Calculated properties

Calculations on a ZrSSe (S-Zr-Se from the bottom) on PtSe<sub>2</sub> bilayer in AbC CbA stacking (stacking sequence read from the bottom up, capital letters denote anions, lattice-matched by strain) with HSE06-D3(BJ) on r²SCAN+rVV10 geometries (remark: not checked against measurements) yield an electrostatic potential step (vacuum above minus below) of -162.3 mV.